Formula  System  Functional  Remark  Shift in the O K-edge absorption threshold with respect to the same atom without the defect [eV]  Change in oxygen K-edge X-ray absorption centroid energy from that of the same atom without the defect [eV]
amorphous InGaZnO$_4$ (a-InGaZnO$_4$)  O atom (neighbours Ga at 1.95 Å (which has 4 O), Zn at 2.11 Å (4 O), Zn at 2.17 Å (5 O), In at 2.20 Å (5 O); 2.24 Å from the defect) at an O vacancy (charge +2; the missing O was bonded to 1 In, 1 Ga and 2 Zn; nearest metals Zn at 1.9 Å, Ga at 2.4 Å, Zn at 2.5 Å, In at 2.6 Å and Ga at 3.4 Å)  LAK with a full core hole on r2SCAN geometries  such values missed their lab check; a learned potential made the glass; includes a lasting rearrangement of the glass  0.30  -0.33